DFT results

Compound	System	Theory	Remark	Electric quadrupole coupling constant C_Q of the O-17 nucleus [MHz]
amorphous InGaZnO4 generated with a cooling rate of 3 K/ps	O atom (bonded to 1 In, 1 Ga and 1 Zn at 1.82 to 2.12 Å), quenched sample no. 5, free of defects	r2SCAN with semicore states	such values missed their lab check; a learned potential made the glass	3.77